{"formula": "Ba2SiGeSe6", "sg": "C2", "xc": "HISS", "conduction-band effective mass [m0]": 0.50}
{"formula": "BaRu2BGe2", "sg": "P4/mmm", "xc": "HSE06", "mean density of states in a window of roughly ±0.2 eV centred on EF [states/eV per atom]": 0.242}
{"formula": "Ca6MgCd3In2", "sg": "I4mm", "xc": "SOGGA", "V/N [Å3/atom]": 27.3}
{"formula": "trigonal Re3S3Se2Te", "sg": "P3m1", "xc": "r2SCAN+D3(BJ)", "total magnetic moment per atom [μ_B/atom]": 0.17}
{"formula": "tetragonal Cs2AlBr5", "sg": "P4/mmm", "xc": "PBEsol", "conduction-band effective mass [m0]": 0.50}
{"formula": "LiAgO2", "sg": "C2/c", "xc": "HSE06", "E_f [eV per atom]": -0.58}
{"formula": "tetragonal LaLuCu2O2Te2", "sg": "P4mm", "xc": "MACE-MPA-0+D3(BJ) (machine-learned potential)", "shear modulus (VRH average) [GPa]": 21.25, "VRH Young's modulus [GPa]": 57.53, "single-crystal elastic constant C11 [GPa]": 135.8, "single-crystal elastic constant C12 [GPa]": 35.79, "single-crystal elastic constant C13 [GPa]": 44.73, "single-crystal elastic constant C33 [GPa]": 80.54}
{"formula": "PdMn8", "sg": "I4/mmm", "xc": "r2SCAN", "remark": "doubtful: a missing or small moment may come from starting with too little spin, or none", "mean density of states in a window of roughly ±0.2 eV centred on EF [states/eV per atom]": 1.174}